Calculated properties

Compound; Symmetry; Method; Result
Ca₄P₂ClBr; #10; PET-OMAD-S+D3(BJ) (machine-learned potential); "VRH shear modulus G 26.90 GPa; E_VRH 66.26 GPa; Hill-averaged Poisson ratio 0.232; isotropic aggregate VP 5.141 km s⁻¹; isotropic aggregate VS 3.038 km s⁻¹; θD from elastic constants 347.2 K"
CuIr₂Hf; #139; PET-OMat-S (machine-learned potential); "VRH shear modulus G 67.10 GPa; E_VRH 181.9 GPa; C11 261.1 GPa; C12 167.6 GPa; C13 194.3 GPa; C33 260.1 GPa"
HgPbCd₂STe₃; #6; PET-OMAD-S (machine-learned potential); "VRH shear modulus G 6.54 GPa; E_VRH 18.59 GPa; maximum zone-centre vibrational frequency of the computational cell 257.9 cm^-1; Hill-averaged Poisson ratio 0.421; isotropic aggregate VP 2.756 km s⁻¹; isotropic aggregate VS 1.018 km s⁻¹"
GaAlIn₂Ba₄O₁₀; #44; DFT-PBEsol; "VRH shear modulus G 53.78 GPa; E_VRH 138.7 GPa; maximum zone-centre vibrational frequency of the computational cell 798.0 cm^-1; formation energy referenced to the Ima2 phases of Ba₂InGaO₅ and Ba₂InAlO₅ -0.314 meV/atom; Hill-averaged Poisson ratio 0.289; isotropic aggregate VP 5.390 km s⁻¹"
AlSc₂Y₂N₅; #160; PET-OMAD-S+D3(BJ) (machine-learned potential); "VRH shear modulus G 135.8 GPa; E_VRH 330.9 GPa; C11 372.7 GPa; C12 117.2 GPa; C13 93.78 GPa; C33 407.5 GPa"
ordered Lu₂Se₁.₅S₁.₅; #26; PET-OMat-S (machine-learned potential); "VRH shear modulus G 34.49 GPa; E_VRH 88.56 GPa; Hill-averaged Poisson ratio 0.284; isotropic aggregate VP 3.840 km s⁻¹; isotropic aggregate VS 2.110 km s⁻¹; θD from elastic constants 249.4 K"
CoMoEuP₂; #119; MACE-MPA-0 (machine-learned potential); "VRH shear modulus G 42.18 GPa; E_VRH 100.8 GPa; C11 148.3 GPa; C12 82.01 GPa; C13 31.64 GPa; C33 41.18 GPa"
Ga₂InSc₂N₅; #12; DFT-PBEsol; "VRH shear modulus G 114.6 GPa; E_VRH 288.8 GPa; maximum zone-centre vibrational frequency of the computational cell 644.6 cm^-1; Hill-averaged Poisson ratio 0.260; isotropic aggregate VP 7.444 km s⁻¹; isotropic aggregate VS 4.239 km s⁻¹"
CoPtMo₂; #25; EAM (force field); "VRH shear modulus G 22.76 GPa; E_VRH 64.94 GPa; Hill-averaged Poisson ratio 0.427; isotropic aggregate VP 3.775 km s⁻¹; isotropic aggregate VS 1.351 km s⁻¹; θD from elastic constants 185.9 K"
AgYO; #129; SevenNet-l3i5 (machine-learned potential); "VRH shear modulus G 17.86 GPa; E_VRH 49.97 GPa; C11 105.0 GPa; C12 77.75 GPa; C13 68.07 GPa; C33 106.2 GPa"
Rb2GaF5; P4/mmm; PET-MAD-S 1.6 (machine-learned potential); "VRH shear modulus G 17.37 GPa; E_VRH 43.54 GPa; C11 49.29 GPa; C12 6.95 GPa; C13 17.53 GPa; C33 103.7 GPa"
Al₄Ga₃Ca; #123; PET-OMat-S (machine-learned potential); "VRH shear modulus G 17.61 GPa; E_VRH 48.04 GPa; C11 71.89 GPa; C12 48.06 GPa; C13 52.28 GPa; C33 82.15 GPa"
Ti2TaMo2; R-3m; MACE-MPA-0 (machine-learned potential); "VRH shear modulus G 66.50 GPa; E_VRH 178.6 GPa; C11 272.9 GPa; C12 141.0 GPa; C13 152.6 GPa; C33 267.3 GPa"
Cd3HgS2Se2; P3m1; PET-OMat-S (machine-learned potential); "VRH shear modulus G 16.04 GPa; E_VRH 43.22 GPa; C11 69.16 GPa; C12 39.15 GPa; C13 32.22 GPa; C33 79.29 GPa"
Cd2Zn2SSe3; R3m; Stillinger-Weber (force field); "VRH shear modulus G 32.63 GPa; E_VRH 83.77 GPa; C11 115.3 GPa; C12 45.25 GPa; C13 37.78 GPa; C33 109.3 GPa"
Ga₂PtSrSi; #107; PET-OMAD-S (machine-learned potential); "VRH shear modulus G 36.19 GPa; E_VRH 94.75 GPa; C11 112.7 GPa; C12 57.82 GPa; C13 67.49 GPa; C33 142.3 GPa"
ordered HgSe₀.₈Te₀.₂; #160; DFT-PBEsol; "VRH shear modulus G 13.87 GPa; E_VRH 38.03 GPa; C11 72.43 GPa; C12 39.54 GPa; C13 34.63 GPa; C33 78.41 GPa"
Cd4ZnSeTe4; R3m; PET-OMat-S (machine-learned potential); "VRH shear modulus G 14.42 GPa; E_VRH 38.29 GPa; C11 59.59 GPa; C12 26.86 GPa; C13 23.62 GPa; C33 65.44 GPa"
BaCa2SeO6; R-3; MACE-MPA-0+D3(BJ) (machine-learned potential); "VRH shear modulus G 41.76 GPa; E_VRH 109.2 GPa; C11 175.8 GPa; C12 72.70 GPa; C13 49.51 GPa; C33 159.2 GPa"
AuNiPt₈; #83; MACE-MPA-0 (machine-learned potential); "VRH shear modulus G 55.10 GPa; E_VRH 153.0 GPa; maximum zone-centre vibrational frequency of the computational cell 175.7 cm^-1; formation energy referenced to the I4/m phases of Pt₄Au and Pt₄Ni 1.937 meV/atom; Hill-averaged Poisson ratio 0.389; isotropic aggregate VP 3.940 km s⁻¹"
Ag₂Au₄YLa₅; #107; MACE-MPA-0 (machine-learned potential); "VRH shear modulus G 18.18 GPa; E_VRH 49.48 GPa; C11 85.70 GPa; C12 44.07 GPa; C13 48.04 GPa; C33 81.56 GPa"
Au₂Mg₂Sr₂SiGe₃; #5; PET-OMat-S (machine-learned potential); "VRH shear modulus G 36.46 GPa; E_VRH 91.00 GPa; maximum zone-centre vibrational frequency of the computational cell 329.9 cm^-1; formation energy referenced to the I-4m2 phases of SrMgAuSi₂ and SrMgAuGe₂ -1.009 meV/atom; Hill-averaged Poisson ratio 0.248; isotropic aggregate VP 4.071 km s⁻¹"
ordered Cd₀.₇₅Zn₀.₂₅Te; #6; Stillinger-Weber (force field); "VRH shear modulus G 20.34 GPa; E_VRH 53.07 GPa; Hill-averaged Poisson ratio 0.305; isotropic aggregate VP 3.524 km s⁻¹; isotropic aggregate VS 1.867 km s⁻¹; θD from elastic constants 194.7 K"
Al₃Ga₂PtSc₃; #189; PET-OMat-S (machine-learned potential); "VRH shear modulus G 69.26 GPa; E_VRH 167.9 GPa; C11 175.9 GPa; C12 47.17 GPa; C13 65.40 GPa; C33 168.6 GPa"